Calculations on Ti₅Al₂C₃ MAX phase (+1% biaxial strain in the (11-20) plane) with hybrid DFT (HSE06) yield a density of states within about 0.2 eV of the Fermi level of 0.234 states/eV per atom.
With TM, we obtain for Ba2Ir4In3Ga [P-4m2] (remark: doubtful) a density of states within about 0.2 eV of the Fermi level of 0.475 states/eV per atom.
Calculations on Mn₃Si (manganese silicide) [No. 223] (on the lattice of Mo3Si) with DFT-PBEsol yield a density of states within about 0.2 eV of the Fermi level of 1.975 states/eV per atom, a spin polarisation near the Fermi level of 3.68 % and a largest spin moment on one atom of 2.455 μB. In experiments on unstrained Mn3Si (Heusler type, Fm-3m), the ordered moment is 0.2 μB (for Mn, Mn II site, approximate).
With hybrid DFT (HSE06), we obtain for Pt2NiAuAl6 [P3m1] a density of states within about 0.2 eV of the Fermi level of 0.162 states/eV per atom.
Calculations on Co3AgCu3 [I4mm] with DFT-PBEsol yield a density of states within about 0.2 eV of the Fermi level of 0.879 states/eV per atom, a spin polarisation near the Fermi level of -64.40 % and a largest spin moment on one atom of 1.600 μB.
Calculations on Sr₂AgAuBi₂ intermetallic [No. 115] (-1% uniaxial strain along [100]) with DFT (LDA) yield a density of states within about 0.2 eV of the Fermi level of 0.106 states/eV per atom.
With optB88-vdW, we obtain for BaRhIrSn₂ intermetallic [No. 119] (+2.4% biaxial strain in the (100) plane, other dimensions held) a density of states within about 0.2 eV of the Fermi level of 0.468 states/eV per atom.
Calculations on TiPt₄Al₃ intermetallic [No. 123] (on the lattice of TiRu4Al3) with DFT-PBEsol yield a density of states within about 0.2 eV of the Fermi level of 0.637 states/eV per atom.
With AM05, we obtain for HfTa₄W₅ intermetallic [No. 123] a density of states within about 0.2 eV of the Fermi level of 0.906 states/eV per atom.
With DFT-PBEsol, we obtain for Sc₂MnCdC (scandium manganese cadmium carbide) [No. 123] (on the lattice of Sc2MnAuC) (remark: doubtful) a density of states within about 0.2 eV of the Fermi level of 0.652 states/eV per atom and a largest spin moment on one atom of 0.000 μB.
With PBEsol+SOC, we obtain for Np₂Ni₂In intermetallic [No. 127] (remark: not the ground state) a density of states within about 0.2 eV of the Fermi level of 2.523 states/eV per atom, a largest spin moment on one atom of 2.979 μB and a largest orbital moment on one atom, in size of 2.920 μB.
With DFT-PBEsol, we obtain for TaCo₂ intermetallic [No. 227] a density of states within about 0.2 eV of the Fermi level of 1.399 states/eV per atom, a spin polarisation near the Fermi level of -16.28 % and a largest spin moment on one atom of 0.305 μB.
Calculations on Sr₂Fe₂CP₂ [No. 12] with revTPSS yield a density of states within about 0.2 eV of the Fermi level of 0.558 states/eV per atom.
Calculations on MgSc₂Ir intermetallic [No. 123] with DFT (r2SCAN) yield a density of states within about 0.2 eV of the Fermi level of 0.534 states/eV per atom and a mean Fermi velocity of 4.349 10⁵ m/s.
Calculations on TiPtGe (titanium platinum germanide) [No. 129] (+0.75% biaxial strain in the (001) plane) with SCAN yield a density of states within about 0.2 eV of the Fermi level of 0.311 states/eV per atom.
With r2SCAN-L, we obtain for Al₄N₂AsSb [No. 25] (+1% biaxial strain in the (100) plane) a density of states within about 0.2 eV of the Fermi level of 0.199 states/eV per atom.